crystal & system & theory & mean Bader charge on Zr atoms [e] & mean Bader charge on O atoms [e] \\
\hline
P21/c ZrO$_{2}$ & clamped to the polar phase's (101) plane at +3% biaxial strain, in its own lowest orientation & r2SCAN+rVV10 & 2.68 & -1.34 \\